{"formula": "CrTaO4", "sg": "I41md, No. 109", "xc": "GGA-PBEsol", "unit-cell edge length a [Å]": 6.574, "unit cell dimension c [Å]": 5.966, "mass per unit volume [g/cm^3]": 7.650, "nearest-neighbor distance averaged over all atoms [Å]": 1.942, "mean bond length at the Ta site for 6-fold coordination [Å]": 1.987}
{"formula": "ordered Hf0.5Ti0.5N", "sg": "P4/nmm, No. 129", "xc": "GGA-PBE", "lowest ω_opt(Γ) (< 0 if imaginary) [1/cm]": 114.4}
{"formula": "NiPt3O8", "sg": "P-3m1, No. 164", "xc": "rev-vdW-DF2", "ΔE_f [eV atom⁻¹]": -0.7}
{"formula": "CoNiGeSi3", "case": "(11-20) slab, around 8 angstroms thick, outermost cobalt swapped out for palladium", "xc": "r²SCAN", "WF [eV]": 4.7}
{"formula": "HfSeTe", "sg": "P3m1", "xc": "LDA", "density of states within about 0.4 eV of the Fermi energy [states/eV per atom]": 0.243}
{"formula": "L12 VPt3", "case": "(111) slab, film 8.9 angstroms in thickness", "xc": "GGA-PBE", "magnetic moment [μB per atom]": 0.2}
{"formula": "beta-MoSi2", "case": "(0001) slab, film 11.0 angstroms in thickness", "xc": "PET-OMAD-S (machine-learned potential)", "surface energy [J m-2]": 1.9}
{"formula": "ordered Sn0.2Ge0.8Se0.4Te0.6", "sg": "Cm, No. 8", "case": "(010) slab, film 6.2 angstroms in thickness", "xc": "GGA-PBEsol", "nearest-neighbor distance averaged over all atoms [Å]": 2.618, "extent of the slab's atomic coordinates along the surface normal [Å]": 4.257, "shortest nearest-neighbor distance [Å]": 2.348}
{"formula": "ZrTiSi4", "sg": "Amm2", "case": "(010) surface, 7.2 Å film", "xc": "GGA-PBE", "remark": "doubtful: it includes the strain energy of another functional's geometry", "surface energy [J m-2]": 1.9}
{"formula": "ordered TiS0.5Te1.25Se0.25", "case": "atomically thin sheet", "xc": "HSEsol", "remark": "doubtful", "WF [eV]": 4.9}
{"formula": "NiB", "sg": "Cmcm", "case": "neutral N interstitial, 24-atom cell, B-rich", "xc": "r²SCAN", "defect formation energy [eV]": 4.4}
{"formula": "ordered AgBr0.25Cl0.25I0.5", "sg": "I4mm, No. 107", "xc": "MACE-MPA-0+D3(BJ) (machine-learned potential)", "remark": "doubtful: it relaxed to a cell whose proportions differ from the given one's by over 8%", "bulk modulus B [GPa]": 14}
{"formula": "rutile (TiO2)", "case": "V(Ti)⁰, 24-atom supercell", "xc": "GGA-PBEsol", "average outward displacement of the defect's nearest neighbors [Å]": 0.169, "largest displacement magnitude among host-lattice atoms [Å]": 0.425}
{"formula": "C54 TiGe2", "sg": "Fddd, No. 70", "case": "(010) slab, film 8.7 angstroms in thickness", "xc": "r²SCAN", "WF [eV]": 4.5}
{"formula": "Pb2ZrSnO6", "sg": "P4mm", "xc": "MACE-MPA-0+D3(BJ) (machine-learned potential)", "cell volume per atom [Å^3/atom]": 14}
{"formula": "Ga3P2As", "sg": "Imm2, No. 44", "case": "(010) slab, film 11.8 angstroms in thickness", "xc": "HSE06@PBE", "ionization potential (IP) [eV]": 5.5}